Simulation summary

- a 2-atom Ti cluster on TiN(111), with a full layer of O in the places of the next N, lowest heaped or upright form: r2SCAN+rVV10 (remark: an idealized termination) minimum Ti-Ti interatomic distance in the cluster 2.74 Å, nearest-neighbor distance to a surface O atom 1.90 Å, cluster net charge from Bader analysis 1.66 e, μ_spin(cluster), Hirshfeld 3.0 μ_B, E_adh (vs. isolated cluster at its as-adsorbed geometry, positive if bound) 5.31 eV